{"formula": "hydroxylated (-111) face of monoclinic-phase ZrO2 with bridge-bonded OH at an areal density of 4.5 nm⁻²", "case": "band of the bend of OH bonded to Hf and Zr (the higher in wavenumber of 2 such; one mode per cell) at the reacting site after the step O-H* + HfCl4 → O-HfCl3* + HCl, 1.3 nm² cell", "xc": "r²SCAN+rVV10", "remark": "not checked against measurements; the product may have lower forms", "infrared intensity (per cell, field normal to the surface) [km/mol]": 55}